crystal, symmetry, functional, atomic volume [Å^3/atom]
Tl2Ba2O3, R-3m, r2SCAN, 22.6